zinc solute at the Σ11[1-10](113) symmetrical tilt grain boundary in face-centered cubic copper, preferred segregation site, areal solute density 1/0.85 nm⁻²
functional: DFT-r2SCAN
shortest Zn-Cu distance from the solute: 2.54 Å
Bader charge of the Zn solute: 0.25 e
Voronoi volume of the Zn solute: 12.4 Å³

Zn_Cu at the (101)[010] symmetric tilt grain boundary in θ-CuAl2, preferred segregation site, areal solute density 1/0.92 nm⁻²
functional: DFT-r2SCAN
remark: a lower structure of the clean boundary exists
shortest Zn-Cu distance from the solute: 2.48 Å
shortest Zn-Al distance from the solute: 2.53 Å
Voronoi volume of the Zn solute: 13.6 Å³